{"formula": "Mg1 N1 Ti3", "sg": "Pm3̄m", "xc": "HSE06 hybrid DFT", "density of states within about 0.2 eV of the Fermi level [states/eV per atom]": 0.424}
{"formula": "Ag1 Cu7", "sg": "Fm3̄m", "xc": "OFR2", "density of states within about 0.2 eV of the Fermi level [states/eV per atom]": 0.314}
{"formula": "Cd2 Co5 Fe1", "sg": "I4/mmm", "xc": "BEEF-vdW", "density of states within about 0.2 eV of the Fermi level [states/eV per atom]": 0.956, "spin polarisation near the Fermi level [%]": -60.82, "largest spin moment on one atom [μB]": 2.710}
{"formula": "Pt1 S1 Se3 V1", "sg": "P3m1", "xc": "r2SCAN meta-GGA", "density of states within about 0.2 eV of the Fermi level [states/eV per atom]": 0.452, "spin polarisation near the Fermi level [%]": 73.98, "largest spin moment on one atom [μB]": 1.524}